DFT results

compound	space group	method	result
rhombohedral Co3Pd	R-3m	EAM (force field)	stiffness matrix element C44 53.94 GPa; Poisson's ratio ν_H in the Hill approximation 0.349; speed of sound (longitudinal, polycrystalline) 5.172 km s⁻¹; speed of sound (shear waves, polycrystal) 2.492 km s⁻¹; Θ_D (elastic) 361.5 K
zinc-blende GeC	-	PBEsol+D3(BJ)	ΔH_f 0.34 eV atom⁻¹